| Crystal | Space group | System | Theory | Remark | Result |
|---|---|---|---|---|---|
| cubic zinc hexafluorotitanate | Fm-3m | pressurized to 12 GPa | GW (G₀W₀@r2SCAN) | - | calculated energy gap 8.52 eV |
| Cr2Pd3Pt3 | Fmmm | - | PBEsol | not the ground state | V/N 14.3 Å³/atom |
| rhombohedral TaHf2C2 | R-3m | - | MACE-MPA-0 (machine-learned potential) | - | incompressibility 194 GPa |
| tetragonal Ca4Hf3RuO12 | P4/mmm | - | r2SCAN | - | magnetization M 0.11 μB per atom |
| C18H16S2 | P21/c | at 4.5 GPa | rVV10 | doubtful | harmonic average of the effective mass of holes over crystal directions 2.626 m0 |
| triclinic C2H5NO2 | P1 | pressurized to 4 GPa | HSE06+D3 | - | density 1.836 g/cm³; mean nearest-neighbour distance 1.116 angstrom; minimum pair distance r_min around H sites 1.025 angstrom |
| orthorhombic Pt3ZnSb2 | Cmcm | using the Pt3BiSb2 cell parameters | r2SCAN | - | DOS within ~0.4 eV of E_F 0.392 states/eV per atom |
| trigonal BaRhO6Cl | P312 | - | B1WC | - | calculated lowest direct bandgap 2.337 eV |
| hexagonal CsSrSb | P6_3/mmc | - | HSE12 | - | calculated lowest direct bandgap 1.665 eV; harmonic average of the effective mass of holes over crystal directions 0.180 m0 |
| tetragonal TaRhAu | I4mm | ε_biax = -3.6% in the (001) plane | r2SCAN | - | calculated energy gap 0.00 eV |
| cubic Cs3SO4F | P-43m | - | PBEsol | doubtful | harmonic average of the effective mass of holes over crystal directions 2.564 m0 |
| hexagonal TaNi7 | P-6m2 | - | PBEsol | - | incompressibility 236 GPa |